Computed values

formula, symmetry, case, functional, remark, result
Mo4SeTe7, Cm, "neutral Mo vacancy (site 4 of 4), 24-atom cell", r²SCAN+rVV10, -, mean outward shift of the defect site's first shell of neighbours -0.031 Å; largest shift of a host atom 0.444 Å
CaScCu2Ga2, P-3m1, "(11-20) surface, 6.4 Å film", PBEsol, -, density of states within about 0.2 eV of the Fermi level 0.830 states/eV per atom
alpha-NiMoO4, C2/m, "N substituting for O (site 3 of 5), 6.25% N", r2SCAN, -, lattice constant a 9.472 Å; lattice constant b 8.739 Å; lattice constant c 7.645 Å; mean distance from the doped site to its 4 nearest neighbours 2.048 Å; change in volume per atom -0.698 %
AgC4N3, Ima2, -, HSE06+D3(BJ), doubtful, electron effective mass 3.40 electron masses
CaVF4, I41md, "Cl substituting for F (next to 1 Ca and 2 V), 1 in 16", HSE06, -, lattice constant c 6.860 Å; mean distance from the doped site to its 3 nearest neighbours 2.485 Å; change in volume per atom 3.238 %
NiCuAl2, Cm, "neutral Al monovacancy (V_Al) (next to 9 Al and 3 Ni), 36-atom host supercell, chemical potentials taken from the elemental phases", MACE-MPA-0 (machine-learned potential), -, formation energy 1.29 eV
ZnIn8(100) surface, I4/mmm, t_film = 9.9 Å, PBEsol, -, surface energy 0.50 J/m²
Na2TlPO4, I-42m, "substitutional F on the O site (F_O), substitution level 1/16", SevenNet-l3i5 (machine-learned potential), -, substitution energy -0.11 eV
Al2Si2TeSe, P2/m, -, rev-vdW-DF2, -, bulk modulus 34 GPa
Sc2SSe2, Immm, -, r2SCAN, -, formation energy -2.03 eV per atom
BaMgPtGe2, I-4m2, -, HSE06, -, theoretical band gap 0.00 eV
1T-NbS2, -, "substitutional Ge on the S site (Ge_S), substitution level 1/18", HSE06+D3(BJ), doubtful: this method may have relaxed the cell to another structure than the given one, density of states within about 0.4 eV of the Fermi level 0.303 states/eV per atom
Nb2CoSi2, Immm, -, HSE06, -, elastic Debye temperature 615.5 K
SrInP(100) surface, P4/nmm, t_film = 10.7 Å, HSE06, doubtful: it includes the strain energy of another functional's geometry, surface energy 0.75 J/m²
Ir₃Nb, No. 221, "Bi on the Ir site, 1-in-24 replacement", r²SCAN+SOC, doubtful: it includes the strain energy of another functional's geometry, substitution energy 3.78 eV
Ti10Mn8FeRu, I4/mmm, -, BEEF-vdW, -, magnetic moment 0.10 μB per atom